Simulation summary

* C_Si–H near the SiO2-on-Si(001) interface, model 3, 3.6 angstroms inside the silicon from interface 1: DFT-r2SCAN (remark: one site in one model; not checked against measurements) binding energy (positive if bound) relative to interstitial H 8.3 Å into the Si (Fermi level at the VBM of Si) 0.86 eV, binding energy (positive if bound) relative to interstitial H 8.3 Å into the Si (Fermi level at mid-gap of Si) 1.24 eV, binding energy (positive if bound) relative to interstitial H 8.3 Å into the Si (Fermi level at the CBM of Si) 1.34 eV